Formula  Theory  Remark  Result
gas-phase dissociation Ti(MeCp)H3 → TiH3 + MeCp  ωB97M-V//ωB97X-D3(BJ)  not checked against measurements; unsure, as CCSD(T) disagrees  bond strength (BDE, 0 K) 3.79 eV
F-transfer step from adsorbed AlHF2 to the Ir(111) surface, AlHF2* → AlHF* + F*  harmonic transition-state theory on optB88-vdW//rev-vdW-DF2  the same calculation in rev-vdW-DF2 missed its lab check on barriers; no saddle was found on the path  common logarithm of the reaction probability per molecule striking the surface from the gas at 300 °C 0.0